Computed values

Formula & Case & Functional & Remark & Result \\
\hline
an O vacancy near the interface of SiO2 on relaxed Si0.5Ge0.5(001) & 0.1 Å into the Si0.5Ge0.5 from interface 1, total charge 0, reaction: Si-Si + H2 → Si-H + H-Si & RPBE & one path at one site in one model; the reactants have a lower arrangement; not checked against measurements & initial-state energy relative to the isolated neutral site and gas-phase H2 1.01 eV \\
V_O near the SiO2/Al0.25Ga0.75N interface on the polar faces of Al0.25Ga0.75N & 5.9 Å into the amorphous SiO2 from interface 1, the metal face, (0001), of Al0.25Ga0.75N against SiO2, total charge 0, reaction: among the atoms of Si-Si + H2, a step that breaks H-H and forms Si-H and Si-H & HISS & one path at one site in one model; may include a change elsewhere in the stack; the reactants have a lower arrangement; not checked against measurements & initial-state energy relative to the isolated neutral site and gas-phase H2 0.21 eV \\
near-interfacial O vacancy in the Al2O3/In0.5Ga0.5As(001) heterostructure (As-terminated substrate) & 5.2 Å into the amorphous Al2O3 from interface 1, the upper As-terminated (001) face of In0.5Ga0.5As against Al2O3, total charge 0, reaction: the O vacancy + H2 → 2 H on its cations & DFT-HSE06 & one path at one site in one model; not checked against measurements & initial-state energy relative to the isolated neutral site and gas-phase H2 0.61 eV; energy at the top of the minimum-energy path relative to the unreacted neutral site and isolated H2 1.00 eV; EFS relative to neutral site + H2(g) -0.84 eV \\
oxygen vacancy (V_O) in the vicinity of the Al2O3/Al0.25Ga0.75N(0001) interface & 1.1 Å into the amorphous Al2O3 from interface 1, the Ga face, (0001), of Al0.25Ga0.75N against Al2O3, total charge 0, reaction: the O vacancy + H2 → 2 H on its cations & r2SCAN+rVV10 & one path at one site in one model; the start was held apart, and is no minimum; not checked against measurements & initial-state energy relative to the isolated neutral site and gas-phase H2 0.96 eV \\
regular Si-O bond near the interface of monoclinic HfO2(001) on amorphous SiO2 & 0.6 Å into the amorphous SiO2 from interface 2, total charge 0, reaction: Si-O + H2 → Si-H + H-O & DFT-HSE06 & one path at one site in one model; the bonds that change differ from those named; not checked against measurements & initial-state energy relative to the isolated neutral site and gas-phase H2 0.01 eV; energy at the top of the minimum-energy path relative to the unreacted neutral site and isolated H2 3.02 eV; EFS relative to neutral site + H2(g) 2.04 eV \\
O vacancy near the amorphous Al2O3/amorphous SiO2 interface & 2.6 Å into the amorphous Al2O3 from interface 1, total charge 0, reaction: the O vacancy + H2 → 2 H on its cations & DFT-r2SCAN & one path at one site in one model; not checked against measurements & initial-state energy relative to the isolated neutral site and gas-phase H2 1.01 eV; energy at the top of the minimum-energy path relative to the unreacted neutral site and isolated H2 1.21 eV; EFS relative to neutral site + H2(g) -1.12 eV \\